Task: estimate the rev-vdW-DF2 result for an ordered monolayer of the phosphonic acid C11H23O3P (R-PO(OH)2 → RPO3H* + H*, R = undec-10-enyl, H* on a surface anion) on clean wurtzite ZnO(10-10) slab (surface density 3.98 molecules per nm², 2 in each cell) (remark: not checked against measurements; a proton has passed between the heads, so the equation gives their average form).
Answer: grafting energy per molecule from the vapour onto the ungrafted surface (favourable when negative) -3.64 eV and grafting energy per unit area from the vapour onto the ungrafted surface (negative = favourable) -14.5 eV/nm²